Computed values

formula; case; functional; remark; enthalpy of activation at 298 K (triplet pathway, from separated reactants) [kJ mol⁻¹]
gas-phase abstraction step Cu(iPr-AMD) + O → Cu(CH3CH(CH3)NC(CH3)NC(CH3)CH3) + OH; iPr-amd: N,N'-diisopropylacetamidinate; r²SCAN-D4//ωB97X-D3(BJ); "the same calculation in ωB97M-V missed its lab check on activation energies; the saddle lies below the separated products"; -257.6